CuCrO2 (R-3m) | r2SCAN+U | calculated band gap 2.13 eV; vs experimental value: band gap = 3.2 eV